Simulation summary

Crystal & Space group & Case & Method & Remark & Result \\
\hline
initially bare Al(110), then modified (added O: 2.2 per nm²) & - & recoil ejection of O from the surface, kick along the outward normal to the O atom, which has 3 O-Al bonds to the surface and is outermost, 0.90 nm² cell at 0 K, one trajectory after a recoil of 9.691 eV & r2SCAN molecular dynamics & - & ΔE$_{pot}$ at 56.26 fs 7.64 eV; ΔE$_{pot}$ at 69.23 fs 7.83 eV \\
Si-C bond breaking by aqueous F⁻/NH$_{4}$⁺ etchant in the Si(OH)F$_{2}$-CH$_{3}$ cluster model of low-k carbon-doped oxide & - & 1 M pre-complexed etchant, +3 explicit H2O, associative route & DLPNO-CCSD(T)/CBS//B3LYP-D4 plus ωB97M-V/SMD solvation & this method missed its lab check & reactant-complex free energy at 25 °C, referenced to the free reactants 19.8 kJ mol⁻¹; Gibbs free energy of the first transition state (Si-F bond formation) relative to the separated reactants at 25 °C 34.6 kJ mol⁻¹; Gibbs energy change from the separated reactants to the first intermediate (adduct) at 25 °C 12.8 kJ mol⁻¹; Gibbs energy at 25 °C of the 2nd TS (Si–O bond formation, 2 hydrogen transfers) minus that of the separated reactants 138.9 kJ mol⁻¹; Gibbs free energy change from the separated reactants to the second intermediate, an adduct, at 25 °C 125.6 kJ mol⁻¹; Gibbs free energy change at 25 °C from the separated reactants to the third transition state (2 H transfers) 135.1 kJ mol⁻¹ \\
amorphous indium gallium zinc oxide with an atomic ratio of In:Ga:Zn = 2:1:3 & - & O atom (bonded to 1 In, 1 Ga and 2 Zn; 2.86 Å from the defect) at an O vacancy holding one H (charge -1; as H on metal; the missing O was bonded to 2 In, 1 Ga and 1 Zn; nearest metals In at 2.0 Å, In at 2.2 Å, Zn at 2.5 Å, Ga at 3.0 Å and Zn at 3.1 Å) & r²SCAN & such values missed their lab check; a learned potential made the glass; metals trap two of the electrons, and in HSE06 such forms are almost never as stable as charge +1 & C_Q(¹⁷O) 3.41 MHz; η (EFG) 0.69 \\
amorphous In-Ga oxide (In:Ga = 2:1) & - & O atom (bonded to 3 In and 1 Ga; to 2 In and 1 Ga without the defect; 3.01 Å from the defect) at an O vacancy holding two H (charge 0; as two H on metals; the missing O was bonded to 2 In and 2 Ga; nearest metals Ga at 2.0 Å, Ga at 2.0 Å, In at 2.6 Å, In at 2.6 Å and Ga at 3.5 Å) & HSE06 on r2SCAN geometries & such values missed their lab check; a learned potential made the glass & C_Q(¹⁷O) 4.04 MHz \\
amorphous gallium zinc oxide with an atomic Ga:Zn ratio of 1:5 & - & O atom (bonded to 1 Ga and 2 Zn; 3.44 Å from the defect) at an O vacancy (charge 0; the missing O was bonded to 4 Zn; nearest metals Zn at 1.3 Å, Zn at 1.7 Å, Zn at 1.8 Å, Zn at 2.9 Å and Zn at 3.5 Å) & HSE06 on r2SCAN geometries & such values missed their lab check; a learned potential made the glass & C_Q(¹⁷O) 5.26 MHz \\
hydroxylated (101) face of α-cristobalite SiO$_{2}$ with 4.9 OH nm⁻² present as single silanols & - & band of the Si-O stretch of OH bonded to Hf and Si (one mode per cell) at the reacting site before the step O-HfCl2(OH)* + H2O → O-HfCl(OH)2* + HCl (earlier: HfCl4 binds at O-H and loses Cl as HCl, then H2O replaces the grafted group's Cl with OH, releasing HCl), 1.6 nm² supercell & GGA-PBEsol & - & average length of the stretching bonds 1.686 Å \\
beta-Ga$_{2}$O$_{3}$ & C2/m & defect pair of Ge substituting for Ga and Be substituting for Ga, charge +1, at a 4-fold site of Ga, C1 symmetry, atom: the defect's Be, with 4 O as neighbours & r²SCAN & - & highest local vibrational mode (LVM) frequency with only this atom allowed to move 667 cm^-1; middle principal Einstein frequency of the atom with the rest of the lattice held fixed 606 cm^-1; Einstein wavenumber along the softest principal axis (all other atoms fixed) 388 cm^-1 \\
homogeneous gas-phase protolytic reaction between WBr₄F and HF producing WBr₃F₂ and HBr & - & - & r2SCAN-D4//ωB97X-D3(BJ) & the same calculation in ωB97M-V missed its lab check on transition metals' reaction enthalpies; strong spin-orbit coupling is left out & enthalpy change of the reaction at 298 K -21.2 kJ mol⁻¹ \\
a shorted capacitor of polar (Pca21) Hf0.5Zr0.5O2 (001) between Rh(110) electrodes & - & 8 cation planes thick, ordered alloy, fcc Rh strained to fit the film, abrupt single-domain model, polarization counted from cubic fluorite & RPBE on r2SCAN+rVV10 geometries & the same calculation in HSE06 missed its lab check & Φ$_{p}$ (P pointing toward the interface) 1.72 eV \\
surface reaction Si$_{3}$H$_{8}$* → SiH$_{3}$SiH$_{2}$SiH$_{2}$* + H* on the silicon-terminated (111) face of C54-phase TiSi$_{2}$ at an initial CH$_{3}$CH(CH$_{3}$)O coverage of 4.4 per nm² & - & 1.36 nm² surface supercell & rev-vdW-DF2 & this method missed its lab check on clean surfaces' barriers; the layer has a lower arrangement that the search missed; the saddle has no imaginary mode on a rigid slab; the surface itself rearranges; counts from the reactant's rearranged layer; the top may be too high, as its layer is in a higher form than the reactant's; the search may have missed a lower arrangement of the layer; the barrier may be too low, as DFT didn't follow the whole path; it binds differently on the clean surface & coverage-induced shift of the transition-state energy from its clean-surface value, both relative to the gas phase 2.30 eV \\
C$_{2}$H$_{4}$ on bare wurtzite-structured ZnO(10$\bar{1}$0) & - & non-dissociative adsorption, θ = 0.75 nm⁻² & rev-vdW-DF2//r2SCAN+rVV10 & - & E$_{ad}$ (negative values indicate attraction to the surface) -0.70 eV \\
C & Fd-3m & interstitial B at the Lomer edge dislocation, Burgers vector 1/2⟨110⟩, line along ⟨110⟩, glide plane (001), core structure: 5/7 ring, one defect per 10.1 Å of line & HSE06 on r2SCAN geometries & not checked against measurements; the crystal between the cell's cores is strongly sheared & charge transition level ε(0/-1) in the bulk, relative to the VBM 2.49 eV; charge transition level ε(-1/-2) in the bulk, relative to the VBM 5.09 eV \\
COOH adsorbed on Mo(110) precovered with 3.6 PF3 per nm² & - & 1.12 nm² cell & RPBE//rev-vdW-DF2 & the same calculation in rev-vdW-DF2 missed its lab check on clean surfaces & formation energy relative to H$_{2}$O(g), CH$_{4}$(g) and H$_{2}$(g) 1.32 eV; adsorption energy difference from the bare surface (positive if weaker) -0.22 eV \\
clean TiO$_{2}$(110) (rutile) & - & ligand transfer O* + PCl3 → O-PCl2* + Cl*, which hands Cl to a top Ti atom (originally bonded to 5 O), surface unit cell of 1.15 nm² & transition-state theory on r2SCAN+rVV10 & not checked against measurements; a higher saddle may lie on the way; a lower path may exist; a spin crossing wasn't calculated; its electronic state is in doubt; other bonds change too; sensitive to the slab's thickness; the saddle covers only a later part of the step & log10 r (r in s⁻¹ per free site) from the gas phase at 1 Torr, 350 °C 4.3 \\
amorphous gallium zinc oxide with an atomic Ga:Zn ratio of 5:1 & - & 102 O atoms, pristine, quenched model 5 & LAK on r2SCAN geometries & such values missed their lab check; a learned potential made the glass & mean absolute C_Q(¹⁷O) (all sites) 4.71 MHz; magnitude of the ¹⁷O quadrupole coupling constant C_Q averaged over the 89 atoms with 3 metal nearest neighbors 4.95 MHz; magnitude of the ¹⁷O quadrupole coupling constant C_Q averaged over the 11 atoms with 4 metal nearest neighbors 2.72 MHz \\
hydroxylated α-Al2O3(1-102), with 4.1 terminal OH and 4.1 bridging OH per nm², after adsorbing 6.6 HF per nm² & - & surface unit cell of 1.22 nm² & HSE06//r2SCAN+rVV10 & a rebuilt layer, which a real surface needn't reach; the starting surface has a lower form & energy of the highest occupied electronic state in the slab's upper half, with the vacuum level at zero -7.58 eV; E$_{LUMO}$ − E$_{vac}$ for the upper half of the slab -0.91 eV \\
amorphous indium gallium oxide with an atomic In:Ga ratio of 1:1 & - & O atom (bonded to 3 In and 1 Ga; 3.21 Å from the defect) at an O vacancy holding one H (charge +1; as H on metal; the missing O was bonded to 3 Ga; nearest metals Ga at 1.7 Å, Ga at 2.0 Å, Ga at 2.3 Å, Ga at 3.3 Å and In at 3.5 Å) & HSE06 on r2SCAN geometries & such values missed their lab check; a learned potential made the glass & C_Q(¹⁷O) -2.05 MHz \\
amorphous In-Ga-Zn oxide (In:Ga:Zn = 1:1:4) & - & O atom (bonded to 2 In and 2 Zn; 2.48 Å from the defect) at an O vacancy holding one H (charge +1; as H on metal; the missing O was bonded to 2 In and 2 Zn; nearest metals In at 1.9 Å, Zn at 2.0 Å, Zn at 2.2 Å, In at 3.0 Å and Ga at 3.0 Å) & LAK on r2SCAN geometries & such values missed their lab check; a learned potential made the glass & C_Q(¹⁷O) -2.49 MHz \\
O vacancy with 2 of its neighboring O swapped for 2 N, near the a-Al$_{2}$O$_{3}$/a-InGaZnO$_{4}$ interface & - & at a depth of 5.1 Å in amorphous Al$_{2}$O$_{3}$ from interface 1 & HISS & one site in one model; shallow levels aren't counted; the defect moves or rebonds away from this site; includes a wider rearrangement of the stack; a more oxidized form may be more stable & q(E$_{F}$ = E$_{VBM}$), a-InGaZnO$_{4}$ 6 e \\
amorphous InGaZnO4 with 6.9 OH per nm² & - & band of the symmetric Si-Cl stretch of Cl bonded to Si (the 2nd highest in wavenumber of 3 such; one mode per cell) at the reacting site after the step O-H* + Si2Cl6 → O-Si(SiCl3)Cl2* + HCl (SiCl3 = trichlorosilyl), 1.2 nm² cell & GGA-PBEsol & not checked against measurements; one small patch, and a learned potential made the glass; the product may have lower forms & surface-normal component of the infrared intensity per cell 12 km/mol \\
Ta(110) with 0.8 Cl per nm² on its terrace & - & etch step *Ta + *Cl → TaCl(g) (the Ta is an adatom, and takes Cl from the terrace), 1.23 nm² cell & r2SCAN+rVV10 & - & Ta-Cl separation at the saddle point (bond formed in the reaction) 2.55 Å; Ta-Cl distance at the transition state, a bond that the reaction breaks, shorter of two 3.26 Å; Ta-Cl interatomic distance at the saddle point, longer of two bonds the reaction breaks 4.16 Å; lower bound on the barrier's imaginary frequency along the reaction coordinate at the transition state 82 cm^-1 \\
amorphous indium gallium zinc oxide with an atomic ratio of In:Ga:Zn = 1:4:1 & - & Ga atom (bonded to 4 O; 3.33 Å from the defect) at an O vacancy holding one H (charge +1; as H on metal; the missing O was bonded to 2 Ga and 1 Zn; nearest metals Zn at 1.6 Å, Ga at 1.7 Å, Ga at 3.1 Å, Ga at 3.1 Å and Ga at 3.3 Å) & r²SCAN & not checked against measurements; a learned potential made the glass; without the cell's charged background, about 0.2 eV higher per unit of positive charge; with the core hole its sign may differ & Ga 1s binding energy shift without final-state effects, relative to the Ga average in the defect-free film -0.37 eV; initial-state contribution to the Ga 1s binding energy shift, referenced to the same atom with no defect present -0.17 eV \\
GaP & - & defect pair of a P vacancy defect and N substituting for P, q = 0, S = 1/2, approximately C1 symmetry & HSE & this charge is never the stable one & sum of Ga atomic spin populations 0.64 electrons; sum of N atomic spin populations 0.08 electrons; sum of P atomic spin populations 0.28 electrons \\
zinc-blende BP & F$\bar{4}$3m & Nb substituting for B, chemical potentials referenced to the elemental phases & rev-vdW-DF2 with HSE06 band edges & not converged with the cell's size; not checked against measurements & defect formation energy with E$_{F}$ halfway between the VBM and CBM 5.51 eV; thermodynamically stable charge state at E$_{F}$ = E$_{VBM}$ + E$_{g}$/2 0.00 e \\